First-principles data

* H replacing O in a stack of amorphous HfO$_2$ and amorphous SiO$_2$ between TiN(001) electrodes, O excess 1.7 nm⁻², 10.9 Å from the electrode's outer plane at interface 1 (with the amorphous HfO2) and 1.3 Å from the boundary between the oxides, in the amorphous HfO2, at a site bonded to 3 Hf, 8.6×10¹³ per cm²: LAK (remark: one site in one model; another charge is nearly as low) charge state at the electrode Fermi level -1 e